Calculations on BaScAgSe<sub>3</sub> [P2<sub>1</sub>/m, monoclinic] with LDA (remark: doubtful: it includes the strain energy of another functional's geometry) yield a formation enthalpy of -1.56 eV atom⁻¹.
With PBEsol, we obtain for an As-on-O substitution in rutile SnO<sub>2</sub> (sublattice concentration 1/16) (remark: doubtful: the k-mesh, or the interpolation on it, may be too coarse) a net spin magnetization integrated over the cell of 0.926 μB.
With MACE-MPA-0 (machine-learned potential), we obtain for Au<sub>2</sub>PdSn [I-4m2, tetragonal] a mean atomic volume of 18.4 A^3/atom.
Calculations on neutral Mg on the Ni site in MgNi<sub>2</sub>In [P4/mmm, tetragonal] (calculated in a cell of 32 atoms) with HSE06 yield a density of states N(E) averaged over approximately E<sub>F</sub> ± 0.4 eV of 0.361 states/eV per atom.